Calculated properties

Task: estimate the PBEsol at r²SCAN's lattice result for Ca on Zr's site next to Si on Zr's site in monoclinic ZrO2 (space group P21/c) (charge -2, C1 symmetry).
Answer: average Si–O bond length over 3 bonds to the defect Si 1.661 angstrom

Task: estimate the RPBE at r²SCAN's lattice result for a silicon substitutional on hafnium neighboring a silicon substitutional on hafnium (Si_Hf–Si_Hf) in ordered Hf0.5Zr0.5O2 (space group Pc) (polar orthorhombic polymorph, Hf/Zr ordered in alternate (001) layers, net charge 0, local symmetry C1).
Answer: mean Si–O distance (3 O neighbours) at the defect Si with the shorter distance to its nearest O, 96-site cell, 1 k-point 1.737 angstrom and mean distance from Si to 3 O neighbours for the defect's Si with the longer distance to its nearest O, 96-site cell, one k-point 1.756 angstrom